Formula; Symmetry; Functional; Result
Sr2WO4S; P-1; r2SCAN; formation enthalpy -2.71 eV per atom
AlSi2Bi; C2/m; r2SCAN+rVV10; "crystallographic density D_x 5.25 g/cc; decomposition energy ΔE_d (compound minus competing phases) 90 meV per atom; cohesive energy 3.89 eV per atom; DOS(E_F) 0.22 per eV per atom"
Na2CoO3; Cmc21; r2SCAN+U; calculated bandgap 1.68 eV
Nb2MoO6; P4_2/n; r2SCAN; net spin moment 0.00 μ_B/atom
LaCo2F7; Cc; the learned potential PET-OMATPES, at its own relaxed structure and not DFT's; "equilibrium volume predicted by a machine-learned interatomic potential 11.84 Å³/atom; MLFF-predicted E_form after MLFF relaxation -3.086 eV per atom; ΔE_MLIP vs. competing phases (all phases MLIP-relaxed) 77 meV per atom"
Ca5(BO3)3F; Cm; r2SCAN; bulk modulus K 96 GPa
Sr2ZnAsN; P2_1/m; r2SCAN; formation enthalpy -1.00 eV per atom
MgNiFeRuO6; R3; r2SCAN; "crystallographic density D_x 5.50 g/cc; decomposition energy ΔE_d (compound minus competing phases) 29 meV per atom"